Q: What does GGA-PBE give for PbTa₂O₆ (space group No. 162)?
A: The density is 8.19 g/cc, the energy relative to competing phases is 7 meV per atom and the cohesive energy is 6.74 eV per atom.

Task: estimate the r2SCAN+rVV10 result for K2Cu(SO4)2·2H2O (space group P21/c).
Answer: average volume per atom 11.4 A^3/atom